Relaxed structures from a DFT study of Ni(EtCp)2 adsorbed on α-cristobalite SiO2(101) with 4.9 single silanols per nm²

They can include metastable forms and reference structures, such as a clean host or a free molecule. Learned potentials proposed many of the starting structures, and made any amorphous part.

A slab (C14H34NiO64Si32, net moment 2 μB), relaxed in r2SCAN+rVV10 with the first 40 atoms held:
145
Lattice="12.8567 0 0 -2.0524 12.6918 0 0 0 32" pbc="T T F"
H 7.08 2.814 5
H 3.353 5.987 5
H -0.375 9.16 5
H 8.755 12.333 5
H 1.73 0.184 5.474
H 10.859 3.357 5.474
H 7.132 6.53 5.474
H 3.405 9.703 5.474
O 5.86 1.102 6.332
O 2.133 4.275 6.332
O 11.262 7.448 6.332
O 7.535 10.621 6.332
Si 6.589 2.542 6.355
Si 2.862 5.715 6.355
Si -0.866 8.888 6.355
Si 8.264 12.061 6.355
Si 2.254 0.294 6.843
O 9.267 0.518 6.773
Si 11.383 3.467 6.843
O 5.539 3.691 6.773
Si 7.656 6.64 6.843
O 1.812 6.864 6.773
Si 3.929 9.813 6.843
O 10.941 10.037 6.773
O 0 2.816 6.898
O 9.129 5.989 6.898
O 5.402 9.162 6.898
O 1.675 12.335 6.898
Si 5.232 0.017 7.345
O 2.383 1.84 7.29
Si 1.505 3.19 7.345
O 11.512 5.013 7.29
Si 10.634 6.363 7.345
O 7.785 8.186 7.29
Si 6.907 9.536 7.345
O 4.058 11.358 7.29
O 7.806 2.577 7.414
O 4.078 5.75 7.414
O 0.351 8.923 7.414
O 9.48 12.096 7.414
Si 9.103 1.723 7.84
O 10.41 2.671 7.865
Si 5.379 4.891 7.851
O 6.679 5.85 7.862
Si 1.649 8.064 7.854
O 2.953 9.018 7.864
Si 10.78 11.239 7.852
O -0.775 12.194 7.865
O 5.25 0.641 8.835
O 1.532 3.8 8.839
O 10.688 7.012 8.817
O 6.912 10.16 8.838
O 8.869 1.153 9.326
O 5.209 4.295 9.339
O 1.446 7.488 9.351
O 10.586 10.678 9.357
O 9.236 5.322 10.193
Si 10.011 6.741 10.247
O 1.733 11.667 10.24
Si 4.586 0.386 10.281
O 0.096 2.161 10.313
Si 0.904 3.566 10.304
O 5.448 8.53 10.287
Si 6.259 9.93 10.296
O 3.578 1.595 10.637
O -0.115 4.779 10.626
O 8.975 7.934 10.57
O 5.288 11.162 10.664
Si 9.395 1.364 10.835
Si 5.697 4.521 10.868
Si 1.938 7.681 10.883
Si 11.056 10.858 10.895
O 10.846 0.678 10.997
O 7.176 3.916 11.113
O 3.401 7.045 11.098
O -0.328 10.249 11.132
O 9.574 2.922 11.227
O 5.811 6.093 11.211
Si 8.723 4.291 11.341
O 2.058 9.246 11.265
O -1.709 12.412 11.334
O 5.73 0.367 11.421
Si 12.36 1.101 11.379
O 2.068 3.583 11.421
O 11.155 6.756 11.39
Si 4.938 7.441 11.382
O 7.435 9.904 11.412
Si 1.223 10.621 11.373
Si 8.755 9.031 11.737
O 8.341 0.648 11.818
Si 3.4 2.728 11.791
O 4.655 3.749 11.823
Si -0.373 5.906 11.758
O 0.884 6.917 11.848
O 10.013 10.045 11.829
Si 5.051 12.3 11.798
O 12.468 1.826 12.831
O 8.961 4.992 12.798
O 1.412 11.301 12.843
O 5.081 8.033 12.883
H 8.288 11.879 13.017
H 9.873 4.965 13.121
O 3.223 2.056 13.25
O -0.734 5.191 13.179
H 8.719 7.34 13.207
H 5.973 8.169 13.221
O 8.474 8.272 13.151
H 3.231 1.096 13.317
H 2.283 11.229 13.251
O 4.816 11.671 13.271
H -0.316 4.34 13.354
H 12.317 1.276 13.614
H 5.596 11.492 13.811
H -0.91 12.229 13.781
H 11.252 9.574 13.926
C 8.075 12.01 14.066
H 10.057 1.543 14.301
C 9.997 0.561 14.748
H 7.962 9.911 14.819
C -1.193 12.164 14.821
H -0.176 9.349 14.902
C -1.249 9.573 14.96
C 7.886 10.97 15.019
H 11.05 7.506 15.261
H 0.812 1.61 15.481
C -1.409 10.948 15.53
Ni 9.621 12.156 15.573
C 0.682 0.564 15.718
C 10.906 8.473 15.745
H 9.833 8.664 15.81
C 9.734 0.281 16.117
C 7.639 11.561 16.293
H 11.299 8.394 16.761
H 9.601 1.02 16.892
C -1.737 11.301 16.871
C 0.342 0.027 16.988
H 7.953 9.878 17.541
H 6.324 10.507 17.582
C 7.378 10.809 17.561
H 10.877 10.609 17.664
H 0.126 0.597 17.879
C 7.7 11.591 18.828
H 8.744 11.913 18.831
H 7.076 12.482 18.914
H 7.527 10.981 19.715
